First-principles data

compound  space group  theory  intraband plasma frequency [eV]  root mean square (RMS) electron velocity on the Fermi surface [×10⁵ m/s]  ρλ [×10⁻¹⁶ Ω m²]  lowest Drude plasma frequency [eV]  largest principal value of ωp [eV]  ρλ product along the best axis [×10⁻¹⁶ Ω m²]
monoclinic Pd3Cu4Au2  C2/m  r²SCAN  5.81  8.38  12.6  5.02  6.48  10.6